Q: What does r²SCAN + spin-orbit coupling give for trigonal Ba3CaGe2O6 in P-3m1?
A: The spin splitting ΔE_VB is 0.00 meV, the spin-splitting coefficient α_VB is 0.00 eV Å, the conduction band spin-splitting energy is 0.00 meV and the spin-splitting parameter α of the conduction band is 0.00 eV Å.

Task: estimate the r²SCAN result for orthorhombic Co2Ni5Ir in Immm.
Answer: L* (CIELAB colour) 87, a* -1, CIELAB b* 3 and C* (CIELAB color) 3

Q: What does r²SCAN give for Ca5Pt2Bi in I4/mcm?
A: The Bader partial charge averaged over Ca sites is 1.31 e, the Bader partial charge averaged over Pt sites is -2.17 e and the Bader partial charge averaged over Bi sites is -2.24 e.

Q: What does r²SCAN give for tetragonal FePt5Cu4 in P4/mmm?
A: The bulk resistivity times mean free path along the axis where the product is largest is 58.2 ×10⁻¹⁶ Ω m².